formula  symmetry  method  result
MgHg3S3Te  Pmn2_1  HSE06  calculated electronic band gap 1.16 eV
MgCdZn5S7 (magnesium cadmium zinc sulfide)  R3m  MACE-MPA-0 (machine-learned potential)  shear modulus (VRH average) 24.75 GPa; E_Hill 65.79 GPa; single-crystal elastic constant C11 104.8 GPa; single-crystal elastic constant C12 45.41 GPa; single-crystal elastic constant C13 38.76 GPa; single-crystal elastic constant C33 121.9 GPa